Calculated properties

With hybrid DFT (HSE06), we obtain for the magnesium zinc sulfide MgZn2S3 (Imm2, no. 44) a calculated minimum vertical gap between the valence and conduction bands of 3.64 eV, a calculated density of 3.33 g/cm^3 and an energy above the convex hull of competing phases of 15 meV atom⁻¹. Calculations on the (001) facet of hafnium zirconium carbide Hf4ZrC4 (Cm, no. 8) with DFT (r2SCAN) yield a surface energy per unit area of 2.19 J/m². With G₀W₀@r2SCAN, with the vacuum from r2SCAN, we obtain for the (100) facet of FeSi-type RuSi (remark: about 0.7 eV more on a face of like energy) an IP (G0W0) of 4.96 eV and an electron affinity from one-shot GW of 4.51 eV. With r2SCAN+U+rVV10, we obtain for orthorhombic FeNdO3 a modulus of rigidity (G) of 87 GPa and a Young's modulus of 226 GPa. With DFT (r2SCAN), we obtain for the (101) surface of La2SnSb (Cmcm) a surface energy per unit area of 0.64 J/m². Calculations on the (11-23) surface of As2SeS2 (R-3m) with r2SCAN+rVV10 (remark: perhaps lowered by a distortion) yield a surface energy per unit area of 0.20 J/m². Calculations on the hafnium oxide HfO2 (P42/nmc, no. 137) with DFT (r2SCAN) yield an area-weighted mean surface energy from the Wulff construction of 1.34 J/m², a fraction of the Wulff shape covered by the predominant {hkl} family of 43 %, a flatness of the Wulff polyhedron of 1.26, an elongation ratio of the Wulff shape of 1, a particle sphericity from the Wulff construction of 0.909 and a formation energy at a particle size of 5 nm of -3.632 eV per atom. With DFT (r2SCAN), we obtain for monoclinic Nb6C5 (C2/m) a calculated bandgap energy of 0.00 eV. As measured, Nb6C5 (phase not stated) has a band gap of 0 eV (a metal, no gap). With r2SCAN+rVV10, we obtain for intermetallic Li2BaMg3 (P6/mmm, no. 191) a calculated bandgap energy of 0.00 eV. With r2SCAN+rVV10, we obtain for Y2SiTe (R-3m, no. 166) a bulk modulus B0 of 65 GPa. Calculations on SnBeAsP (Cc, no. 9) with hybrid DFT (HSE06) yield a calculated bandgap energy of 1.37 eV. With HSE06 with spin-orbit coupling where it matters, over all directions, we obtain for the lanthanum yttrium oxide LaYO3 (Ibca, no. 73) an electron effective mass m* of 0.58 mₑ.